[PET-OMat-S (machine-learned potential)] Al3NP2 in P3m1, no. 156, (11-20) biaxial strain, ε = +1.6%: atomic volume = 17.5 Å³/atom
[PET-OMAD-S (machine-learned potential)] intermetallic TiTaAg2 in P-6m2, no. 187: atomic volume = 16.7 Å³/atom